Calculated properties

Calculations on AlGaCdSe$_4$ in I$\bar{4}$, No. 82 with LDA yield a bulk modulus B of 41 GPa.

With PET-OMAD-S (machine-learned potential), we obtain for SnSi$_4$Ge$_5$ in I$\bar{4}$m2, No. 119 a bulk modulus B of 69 GPa.

With PET-OMAD-S+D3(BJ) (machine-learned potential), we obtain for In$_2$AsSb in P$\bar{4}$m2, No. 115 a bulk modulus B of 52 GPa.

With MACE-MPA-0 (machine-learned potential), we obtain for Sc$_2$PN in P4/mmm, No. 123 a bulk modulus B of 132 GPa.